First-principles data

K2SCl6 (space group Fm-3m) by PBEsol → formation energy -1.07 eV/atom
Pb2Sb2O4ICl (space group Amm2) by MACE-MPA-0 (machine-learned potential) → formation energy -1.36 eV/atom
Y2CoZn (space group Fm-3m) by HSE06 (remark: doubtful: it includes the strain energy of another functional's geometry) → formation energy -0.08 eV/atom
Zr3Co2Ga4 (space group C2/m) by HSE06 (remark: doubtful: it includes the strain energy of another functional's geometry) → formation energy -0.44 eV/atom
VO2 (space group Cmcm) by WC (remark: doubtful: it includes the strain energy of another functional's geometry) → formation energy -2.47 eV/atom; vs experiment: V2O4 (α, P21/c): formation enthalpy = -341.1 kcal/mol, or -2.465 eV/atom (298 K)
In5AlAs6 (space group R3) by r2SCAN → formation energy -0.42 eV/atom
Zr8ZnCd3O2 (space group P1) by HSE06 → formation energy -0.86 eV/atom
HfPtSe2Te2 (space group Cm), ultrathin sheet, 1 monolayer by PET-OMat-S (machine-learned potential) (remark: doubtful: it includes the strain energy of another functional's geometry) → formation energy -0.72 eV/atom
TiTa3W2N6 (space group P3m1) by WC → formation energy -1.01 eV/atom
Ba2NiN2 (space group I4/mmm) by r2SCAN+rVV10 → formation energy -0.67 eV/atom
Ba3Mg6Cu2AgIn3 (space group Fmm2) by PBEsol → formation energy -0.19 eV/atom
Zr3Co (space group Cmcm) by LDA (remark: doubtful: it includes the strain energy of another functional's geometry) → formation energy -0.24 eV/atom
HgZn3Te4 (space group Cm) by BEEF-vdW (remark: doubtful: it includes the strain energy of another functional's geometry) → formation energy -0.35 eV/atom
rhombohedral CdSnO3 by HSE06 → formation energy -1.49 eV/atom
ScBN2 (space group P3m1) by LDA (remark: doubtful: it includes the strain energy of another functional's geometry) → formation energy -1.01 eV/atom
CuNb2Se6 (space group C2/m), ultrathin sheet, 1 monolayer by PET-OMat-S (machine-learned potential) (remark: doubtful: it includes the strain energy of another functional's geometry) → formation energy -0.60 eV/atom
VSn2TaTe2Se6 (space group Pm) by rev-vdW-DF2 → formation energy -0.42 eV/atom
Bi5SbTe8S (space group Cm) by rev-vdW-DF2 → formation energy -0.22 eV/atom
Ga2TeSe (space group P2/m) by r2SCAN+D3(BJ) → formation energy -0.53 eV/atom
Mo5Cr3N8 (space group P3m1) by PBEsol → formation energy -0.61 eV/atom
TlAgSnFCl5 (space group Imm2) by r2SCAN → formation energy -1.22 eV/atom
Y2CoSi2 (space group C2/m) by PBEsol → formation energy -0.84 eV/atom
Sr2Pd3AuSnGe3 (space group Cm) by HSE06 (remark: doubtful: it includes the strain energy of another functional's geometry) → formation energy -0.71 eV/atom
Ta5VMo4 (space group P4/mmm) by r2SCAN+SOC (remark: doubtful: it includes the strain energy of another functional's geometry) → formation energy -0.16 eV/atom
Ti2PdN (space group R-3m) by r2SCAN-L (remark: doubtful: it includes the strain energy of another functional's geometry) → formation energy -1.19 eV/atom
MgMnIn4Se7S (space group Cm) by r2SCAN (remark: doubtful: it includes the strain energy of another functional's geometry) → formation energy -0.83 eV/atom
Hf2TiSnZn2N2 (space group Amm2) by SOGGA11 → formation energy -0.46 eV/atom
Zr2RuPtGe2 (space group Pmc21) by MS-PBEl (remark: doubtful: it includes the strain energy of another functional's geometry) → formation energy -0.97 eV/atom
In2Si2O7 (space group C2/m) by PBEsol → formation energy -2.35 eV/atom
Co11PbSi4 (space group Pm-3m) by LDA → formation energy -0.10 eV/atom
Ca2Pb4Se3S3 (space group Pmmm) by PBEsol → formation energy -1.04 eV/atom
BaSiS3 (space group C2/m) by MACE-MPA-0 (machine-learned potential) → formation energy -1.33 eV/atom